Calculated properties

r²SCAN+U predicts that LiNiF2 in I41/amd has a crystal density of 4.28 g/cc and a decomposition energy (negative if stable) of 433 meV per atom.